Computed values

hydroxylated α-Al2O3(0001), with 15.3 bridging OH per nm², O atom (in C8H10O2Ru; bonded to C; one of 2 alike) of the adsorbed product of the step Ru(dmbd)(CO)3 → Ru(dmbd)(CO)2* + CO (dmbd = 2,3-dimethylbutadiene), coverage 0.73 per nm² by HSE06 ΔSCF on r²SCAN+rVV10 geometries (remark: its lab check passed, but had no case like this; the product may have lower forms) → core-level O 1s binding energy (from the vacuum level of the adsorbate-free surface, calibrated to one measured line) 537.79 eV, core-level O 1s binding-energy shift (relative to the substrate's own line) 3.63 eV
zircon-type hafnium orthosilicate, O monovacancy, charge +1, spin 1/2, about Cs symmetry, nucleus: Hf with 7 O at 2.06 to 2.22 Å, 3.12 Å from the atom with the most spin by PBEsol on HSE06 geometries (remark: this charge is never the stable one) → net spin on the atom (in its Voronoi cell) 0.044 electrons
molecular N₂ at an interstitial site in a-Ga-Zn-O (Ga:Zn atomic ratio 1:1), site: beside a void, form at q = 0: N₂ molecule, metal bonds: none on either N, E_C − E_F = 0 eV, reference: N₂(g) by DD-PBE0 (remark: a learned potential made the glass; not checked against measurements; without dispersion; one site in one model) → formation energy (charge 0) 1.38 eV
one oxygen atom on suspended defect-free monolayer 1H-MoS₂ by rev-vdW-DF2 on r²SCAN+rVV10 geometries (remark: barely checked against measurements) → binding energy (at its deepest site, against the free atom, positive if bound) 3.62 eV, energy relative to ½ O2 (at its deepest site) -0.56 eV
MoSi2 (space group I4/mmm), free-standing 0.59 nm thick (101) film, 6 atomic layers, both faces Si-terminated and cut 0.99 Å above the next Mo layer, with 7.4 O atoms/nm² adsorbed in an ordered layer on the top face, 300 K, current along [1-1-1] by r2SCAN meta-GGA (remark: not checked against measurements) → ballistic conductance per width (Fermi level shifted by -0.2 eV) 3.51 G₀/nm, ballistic conductance per width (Fermi level shifted by -0.1 eV) 4.45 G₀/nm, ballistic conductance per width (Fermi level shifted by +0.1 eV) 2.76 G₀/nm, ballistic conductance per width (Fermi level shifted by +0.2 eV) 2.90 G₀/nm
amorphous In2O3, O atom (bonded to 3 In at 2.08 to 2.19 Å), defect-free, quenched sample 2 by HSE06 on r²SCAN geometries (remark: such values missed their lab check; a learned potential made the glass) → quadrupole coupling C_Q of ¹⁷O 6.31 MHz
Hf₂Si₂O₅N₂ with an amorphous structure, reaction Si-N + NH3 → Si-NH2 + H-N of one molecule with one Si-N bond, bond with the minimum transition-state energy among those sampled by rev-vdW-DF2 on r²SCAN+rVV10 geometries (remark: barely checked against measurements; a learned potential made the glass; probably about 0.2 eV too low, to judge by coupled cluster on molecules; the search is unsure in glasses with a metal; a higher saddle may lie on the way; includes the molecule's move from another atom, where it may react more easily) → activation barrier (from the molecule's lowest state beside the bond) 0.38 eV
an adlayer of NO on Si-terminated C54-TiSi2(111), 1.36 nm² cell by rev-vdW-DF2 (remark: not checked against measurements; at best metastable in rev-vdW-DF2; lies above a mixture of thinner and denser layers in rev-vdW-DF2) → mean adsorption energy per adsorbate (negative if bound) (5.9 per nm²) -2.33 eV
gas-phase reaction InEt2(hmds) + NH3 → InEt(NH2)(hmds) + C2H6, hmds: bis(trimethylsilyl)amido by transition-state theory on CCSD(T)//PBE0-D3(BJ) (remark: not checked against measurements; the barrier from the reactants' complex may be much higher) → log10 of the rate per molecule in s⁻¹ under 100 Pa of the co-reactant (200 °C) -8.0, log10 of the rate per molecule in s⁻¹ under 100 Pa of the co-reactant (300 °C) -6.2, log10 of the rate per molecule in s⁻¹ under 100 Pa of the co-reactant (400 °C) -4.9
[Co(CHO₂)(H₂O)₅]+ in aqueous media, octahedral, quartet, ligand bound by 1 carboxyl O; ligand, in any protonation state: formate by ωB97M-V/SMD//B3LYP-D4 with 12 explicit outer waters → total intrinsic atomic orbital charge on the outer waters 0.32 e
reaction AlH3(N(CH3)3)* → AlH3* + N(CH3)3* on Ir(111) precovered with 11.6 Al per nm², 1.03 nm² of surface per periodic cell by optB88-vdW//rev-vdW-DF2 (remark: the same calculation in rev-vdW-DF2 missed its lab check on clean surfaces' barriers; the barrier may be too high, as the path starts above the reactants' lowest state; the saddle has no imaginary mode on a rigid slab; the search may have missed a lower arrangement of the layer; the clean surface's value is doubtful) → energy of the transition state less that on the clean surface, both relative to the gas 1.54 eV
the gas-phase dissociation Si(CF3)F → Si(CF3) + F by ωB97M-V//ωB97X-D3(BJ) (remark: not checked against measurements) → bond dissociation energy at 0 K 6.33 eV
gaseous cyclo[C(CH2CH3)CH2CH2CHCHCH], 10 Pa in a N₂ background of 100 Pa by unimolecular rate theory on PBE0-D3(BJ) (remark: the same calculation in ωB97M-V missed its lab check on main-group rates; faster routes may be missing) → log10 of an upper bound on the total one-step unimolecular decomposition rate in s⁻¹ (100 °C) -19.4, log10 of an upper bound on the total one-step unimolecular decomposition rate in s⁻¹ (200 °C) -11.3, log10 of an upper bound on the total one-step unimolecular decomposition rate in s⁻¹ (300 °C) -6.0, log10 of an upper bound on the total one-step unimolecular decomposition rate in s⁻¹ (400 °C) -2.3, temperature at which an upper bound on the total one-step unimolecular decomposition rate reaches 0.01 s⁻¹ 410 °C
β-Si₃N₄(0001) with 6.0 NH₂/nm² and 6.0 NH/nm², band of the symmetric N-H stretch of weakly hydrogen-bonded NH2 bonded to Si (one mode per cell) at the reacting site after the step N-H* + HfCp(NMe2)3 → N-Hf(C5H5)(NMe2)2* + HNMe2, cell covering 1.5 square nanometres by r²SCAN+rVV10 (remark: such values missed their lab check in r2SCAN+rVV10; the product may have lower forms) → harmonic wavenumber 3491 cm-1, harmonic wavenumber with D in place of H 2524 cm-1
a-SiO₂ (4.1 OH/nm²), reaction O-H* + Ru(PhEt)(Et-chd) → O-Ru(Et-chd)(PhEt·H)* (Ru(PhEt)(Et-chd) = (1-ethyl-1,4-cyclohexadiene)(ethylbenzene)ruthenium), cell footprint 1.45 nm² by ωB97M-V//r²SCAN+rVV10 (remark: r2SCAN+rVV10 missed its lab check on barriers; a lower path may exist; an approximate top, which may be no true saddle; one patch of a glass that a learned potential made; the slab has a lower form) → transition-state energy (relative to the separated reactants) 0.05 eV
gas-phase reaction GeCl2(PH3) → GeCl2 + PH3 by a collision-limit estimate on ωB97M(2)//PBE0-D3(BJ) (remark: not checked against measurements; at the collision or kT/h limit) → log10 of an upper bound on the high-pressure rate constant in s⁻¹ (300 °C) 13.1, log10 of an upper bound on the high-pressure rate constant in s⁻¹ (400 °C) 13.1